Computed values

Calculations on Pb substituting for Au in K3Au3As2 (space group R-3m) (1 in 12) with TM (remark: doubtful) yield a net spin magnetic moment per cell of 0.333 μ_B and a maximum local spin moment of 0.072 μ_B.
With r2SCAN, we obtain for the point defect V_Ti^{0} in tetragonal Ti2PtSi2 (space group #127) (30 atoms/cell) a mean radial displacement of the defect's first coordination shell (positive outward) of -0.029 angstrom and a maximum host-atom displacement of 0.189 angstrom.
Calculations on the point defect Mn_Co in trigonal IrRhCoCu (space group #156) (1 out of 9) with BEEF-vdW (remark: doubtful: it includes the strain energy of another functional's geometry) yield a ΔE_sub of -0.20 eV.
With PBEsol, we obtain for cubic MgNbCo2 (space group #225) a Debye temperature ΘD from the average sound velocity of 454.0 K.
With rVV10, we obtain for monoclinic ordered PtSe1.8Te0.2 (space group #8) a formation enthalpy of -0.35 eV per atom.
With HSE06, we obtain for tetragonal Ni3Ge(100) surface (space group #139) (7.2 Å slab) a theoretical E_gap of 0.00 eV.
Calculations on tetragonal Nb3C2 (space group #127) with PET-MAD-S 1.6 (machine-learned potential) yield a formation enthalpy of -0.33 eV per atom.
Calculations on the point defect Pd_Cu (next to 8 Cu and 4 Pt) in tetragonal Pt2AuCu5 (space group #139) (1 out of 20) with r2SCAN+rVV10 yield a near-Fermi-level density of states (DOS, window half-width ≈ 0.4 eV) of 0.421 states/eV per atom.
Calculations on orthorhombic HfPd6Zn5(010) surface (space group #65) (18.1 Å slab) with rev-vdW-DF2 (remark: doubtful: it includes the strain energy of another functional's geometry) yield a surface energy γ of 1.59 J/m².
Calculations on tetragonal Sr2Pd (space group #140) with r2SCAN yield a cell length a of 7.514 angstrom, a c-axis length of 7.153 angstrom, a ρ of 4.633 g cm⁻³, an average nearest-neighbor distance of 3.261 angstrom and a minimum atomic pair distance r_min of 3.261 angstrom.
Calculations on the (110) surface of MoRh3Zn2 (space group P4/mmm) (8.0 Å film) with BEEF-vdW yield a near-Fermi-level density of states (DOS, window half-width ≈ 0.2 eV) of 0.654 states/eV per atom.
With LDA, we obtain for the point defect Lu_Sn in cubic stannic oxide (space group #205) (1 out of 8) (remark: doubtful: it includes the strain energy of another functional's geometry) a ΔE_sub of -2.92 eV.